Calculated properties

* clean (2 × 1) Si(001) surface, band of the symmetric Si-H stretch of SiH2 bonded to C and Ge (one mode per cell) at the reacting site after the step SiH3CH3(g) → SiH2CH3* + H* (at neighbouring atoms of two dimers in one row (bare Si and bare Ge)), A_cell = 2.4 nm²: r2SCAN+rVV10 (remark: the product may have lower forms) mean length of the stretching bonds 1.485 Å, Cartesian force constant between the bond's two atoms (along the bond) 16.6 eV/Å²
* α-cristobalite SiO2(101) slab bearing 4.9 single silanols (≡Si-OH) per square nanometer of surface, band of the O-H stretch of OH bonded to Si (the higher in wavenumber of 2 such; one mode per cell) at the reacting site after the step O-H* + SiH2I2 → O-SiH2I* + HI, A_cell = 1.6 nm²: r2SCAN+rVV10 (remark: the product may have lower forms) mean length of the stretching bonds 0.960 Å, Cartesian force constant between the bond's two atoms (along the bond) 50.4 eV/Å²